At the MACE-MPA-0 (machine-learned potential) level, Hf$_{2}$CCd (R3m) shows an elastic constant C44 of 48.94 GPa, a Poisson's ratio (Hill average) of 0.271, a longitudinal speed of sound in a polycrystal of 4.095 km/s, a transverse speed of sound in a polycrystal of 2.297 km/s and an elastic Debye temperature of 292.0 K.

At the G0W0+BSE level, CaTeO$_{4}$ (P2/c) shows a binding energy of the lowest direct exciton of 1.012 eV and a refractive index at 589 nm with excitons of 1.861.

At the AM05 level, fluorite CaF$_{2}$ shows a computed smallest direct gap of 7.660 eV. As measured, CaF2 (Fm-3m) has a smallest direct gap of 11.7 eV (fluorite, single crystal, Γ15-Γ1 interband transition, above exciton peak, reflection spectra).

According to hybrid DFT (HSE06), SrLaAl$_{2}$Si$_{2}$ (P$\bar{3}$m1) has a computed band gap of 0.00 eV.

At the HSE12 level, Ag$_{3}$PdNi (P2/m) (at 8 GPa) (remark: doubtful: the cell isn't fully relaxed) shows a net magnetic moment of 0.20 μB per atom.

At the MACE-MPA-0 (machine-learned potential) level, SrZn$_{2}$GaSi (I4mm) (+0.8% uniaxial strain along [100]) shows a volume of 20.2 Å³ per atom.

At the r2SCAN+D3(BJ) level, ordered Hf$_{0.25}$Zr$_{0.75}$AuAl (Imm2) shows a formation energy of -0.67 eV per atom.

According to DFT-PBEsol, CaIrRhO$_{6}$ (P312) (on the lattice of BaIrRhO6) has a density of states within about 0.2 eV of the Fermi level of 0.688 states/eV per atom, a spin polarisation near the Fermi level of 64.57 % and a largest spin moment on one atom of 0.650 μB.

At the hybrid DFT (HSE06) level, ZrRhPtPd (Pmmm) shows a transverse speed of sound in a polycrystal of 2.811 km/s and an elastic Debye temperature of 373.8 K.

According to hybrid DFT (HSE06), TaWRu$_{4}$Rh$_{2}$ (P4/mmm) has a computed band gap of 0.00 eV.

According to BEEF-vdW, Au$_{2}$HgSiSSe$_{3}$ (Cm) has a lowest optical phonon at the zone centre (negative if imaginary) of 14.18 cm⁻¹.

According to r2SCAN+SOC, ScAuAg (I4mm) (+2% uniaxial strain along [110]) has a volume of 18.5 Å³ per atom.

At the DFT (r2SCAN) level, wolframite-type ScTaO$_{4}$ (-1% uniaxial strain along [100]) shows a static dielectric constant of 22.2.

According to HISS+SOC, VAg3Cu2 (P4/mmm) (remark: not the ground state; doubtful) has a computed band gap of 0.00 eV.

At the DSH level, ordered Sc$_{0.5}$Ga$_{0.5}$N (Pmc2$_{1}$) shows a computed smallest direct gap of 4.002 eV.

According to hybrid DFT (HSE06), Ba$_{2}$Sr$_{2}$P$_{2}$O (I4/mmm) (+2% biaxial strain in the (001) plane) has a volume of 29.2 Å³ per atom.

At the PET-MAD-S 1.6+D3(BJ) (machine-learned potential) level, LaLu2F3At6 (Cm) shows a formation energy of -2.38 eV per atom.

According to PET-MAD-S 1.6 (machine-learned potential), LuScSe2 (R3m) has a lowest optical phonon at the zone centre (negative if imaginary) of 125.8 cm⁻¹.

At the mBEEF level, SnSi3Ge4 (R3m) (remark: doubtful: it includes the strain energy of another functional's geometry) shows a formation energy of 0.08 eV per atom.

At the hybrid DFT (HSE06) level, ordered Mg$_{0.2}$Zn$_{0.8}$S$_{0.4}$Se$_{0.6}$ (R3m) shows a volume of 22.4 Å³ per atom.

According to MS-B86bl, TiVSn$_{2}$O$_{8}$ (Immm) has a largest spin moment on one atom of 1.005 μB.

At the DFT-PBEsol level, TiPtNiZn (I$\bar{4}$m2) shows a lowest optical phonon at the zone centre (negative if imaginary) of 142.3 cm⁻¹.

At the hybrid DFT (HSE06) level, YScV$_{2}$O$_{8}$ (I$\bar{4}$) shows a computed band gap of 4.02 eV.

At the hybrid DFT (HSE06) level, Sc3VN4 (Cmmm) shows a formation energy of -1.88 eV per atom.

At the DFT (r2SCAN) level, GaAlPSb (P-4m2) shows a lattice constant a of 4.103 Å, a lattice constant c of 11.64 Å, a density of 4.228 g/cm³, a mean distance to the nearest neighbour of 2.471 Å, a shortest distance from Sb to its first shell of neighbours of 2.602 Å and a longest distance from Sb to its first shell of neighbours of 2.618 Å.

At the DFT (r2SCAN) level, AgRu$_{2}$ (P6$_{3}$/mmc) shows a resistivity times mean free path, ρλ (along c) of 11.99 10⁻¹⁶ Ω m².

At the DFT (r2SCAN) level, Ta2NbB4 (Immm) (on the lattice of Ta2VB4) shows a mean distance to the nearest neighbour of 2.034 Å and a mean distance from the Nb site to its 12 nearest neighbours of 2.418 Å.

At the DFT-PBEsol level, Ta2NbCN2 (Pm) (+1.5% shear strain between [100] and [010]) shows a computed band gap of 0.00 eV.

At the DFT (LDA) level, tetragonal YC2 (I4/mmm) shows a density of states within about 0.2 eV of the Fermi level of 0.250 states/eV per atom and a mean Fermi velocity of 9.612 10⁵ m/s.

According to DFT (r2SCAN), ordered RbIn$_{0.5}$Ga$_{0.5}$S$_{2}$ (P2/m) has a volume of 24.0 Å³ per atom.

At the RPA@r2SCAN level, NiAs-type AlAs (P63/mmc) shows an energy relative to the zinc blende structure of 308.1 meV/atom.

According to DFT-PBEsol, Hf3AgCu2 (P4/mmm) has an elastic constant C33 of 148.4 GPa, an elastic constant C44 of 44.17 GPa, a Drude plasma energy (mean over directions) of 3.812 eV, a Drude plasma energy (in the basal plane) of 4.273 eV, a Drude plasma energy (along c) of 2.658 eV and a resistivity times mean free path, ρλ (mean over directions) of 10.10 10⁻¹⁶ Ω m².